Calculated properties

| Formula | System | Functional | Sb 5p character of the added electron's orbital in the geometry-optimised anion [%] | O 2p character of the added electron's orbital in the geometry-optimised anion [%] | H 1s character of the added electron's orbital in the geometry-optimised anion [%] | Root-mean-square radius of the excess electron's orbital at the optimized anion geometry [angstrom] |
|---|---|---|---|---|---|---|
| gaseous SbH2(OSiMe3) | name: dihydrido(trimethylsiloxo)antimony | ωB97M-V//ωB97X-D3(BJ) | 74 | 12 | 6 | 2.0 |